## Al3GaP2As2 (space group P-1)
r2SCAN results
me*: 0.26 m_e

## BaPdO3 (space group C2/m)
vdW-DF-cx results
remark: doubtful
me*: 1.02 m_e

## Pb3Se2Br2 (space group P-1, no. 2)
PBEsol results
me*: 0.25 m_e

## ZnAlSbTe (space group R3m, no. 160)
LDA results
me*: 0.09 m_e

## Hf2ZrS3Se3 (space group P31m, no. 157), 2D form, 1 layer
HSEsol+SOC results
me*: 0.40 m_e

## YGaN2 (space group P3121, no. 152)
r2SCAN results
me*: 0.46 m_e

## ordered BiAl0.5Ga0.5O3 (space group Pcc2, no. 27)
PBEsol results
me*: 0.35 m_e

## ZrNbO4F (space group C2/m, no. 12)
PBEsol results
remark: doubtful
me*: 1.13 m_e

## BaScAuSe3 (space group P21/m, no. 11)
r2SCAN results
me*: 0.29 m_e

## Sr6HfO8 (space group Fm-3m, no. 225)
r2SCAN results
me*: 0.51 m_e

## BiGaO3 (space group P21/c, no. 14)
vdW-DF-C09 results
me*: 1.19 m_e

## ordered Hf0.5Zr0.5S0.5Se1.5 (space group Cm, no. 8)
rVV10 results
remark: doubtful
me*: 0.55 m_e